DFT results

Calculations on the removal of one surface atom as NO(g) on cubic-phase TaN (100) surface, bare before adsorption, with 5.2 × 10¹⁴ O atoms/cm² adsorbed (0.77 nm² cell) with rev-vdW-DF2//r²SCAN+rVV10 (remark: not checked against measurements; a rebuilt layer, which a real surface needn't reach; an upper bound; r2SCAN+rVV10's magnetism here may be an artefact; the starting surface has a lower form) yield a minimum removal energy over the sites sampled, any ligands coming from the surface of 8.35 eV.

With rev-vdW-DF2//r²SCAN+rVV10, we obtain for the removal of one surface atom as H2O(g) on OH-terminated a-Ta2O5 with 4.7 HCl/nm² adsorbed (rearranged structure) (1.27 nm² cell) (remark: not checked against measurements; a rebuilt layer, which a real surface needn't reach; an upper bound; one patch of a glass that a learned potential made; the starting surface has a lower form) a minimum removal energy over the sites sampled, any ligands coming from the surface of 0.75 eV.

With RPBE//r²SCAN+rVV10, we obtain for the removal of one surface atom as SrCl2(g) on SrO-terminated tetragonal SrTiO3(001), hydroxylated and reconstructed, with bridging OH (two Sr each) and lattice OH, plus 6.6 adsorbed HCl per nm² (1.21 nm² cell) (remark: not checked against measurements; a rebuilt layer, which a real surface needn't reach; an upper bound) a minimum removal energy over the sites sampled, any ligands coming from the surface of 3.23 eV.

With RPBE//r²SCAN+rVV10, we obtain for the removal of one surface atom as Ti(g) on rearranged form of bare C54-TiSi2(001), after adsorbing 7.7 S per nm² (1.57 nm² cell) (remark: not checked against measurements; a rebuilt layer, which a real surface needn't reach; an upper bound) a minimum removal energy over the sites sampled, any ligands coming from the surface of 6.50 eV.

With rev-vdW-DF2//r²SCAN+rVV10, we obtain for the removal of one surface atom as NH3(g) on β-Si3N4(0001) with 6.0 OH and 6.0 NH per nm², after adsorbing 5.3 HCl per nm² (1.50 nm² cell) (remark: not checked against measurements; a rebuilt layer, which a real surface needn't reach; an upper bound; the starting surface has a lower form) a minimum removal energy over the sites sampled, any ligands coming from the surface of 1.92 eV.

Calculations on the removal of one surface atom as NH3(g) on AlN(0001) surface precovered with 3/4 ML OH and 1/4 ML H2O atop Al, with 8.0 HCl per nm² then adsorbed (1.00 nm² cell) with HSE06//r²SCAN+rVV10 (remark: not checked against measurements; a rebuilt layer, which a real surface needn't reach; an upper bound; the polar slab has an unscreened field; the starting surface has a lower form) yield a minimum removal energy over the sites sampled, any ligands coming from the surface of 1.06 eV.

With rev-vdW-DF2//r²SCAN+rVV10, we obtain for the removal of one surface atom as W(g) on initially bare W(110), after adsorbing 7.1 S per nm² (0.85 nm² cell) (remark: not checked against measurements; an upper bound) a minimum removal energy over the sites sampled, any ligands coming from the surface of 9.49 eV.

With rev-vdW-DF2//r²SCAN+rVV10, we obtain for the removal of one surface atom as ZrCl4(g) on rearranged bare monoclinic ZrO2(001) after adsorption of 8.4 HCl/nm² (1.07 nm² cell) (remark: not checked against measurements; a rebuilt layer, which a real surface needn't reach; an upper bound) a minimum removal energy over the sites sampled, any ligands coming from the surface of 1.72 eV.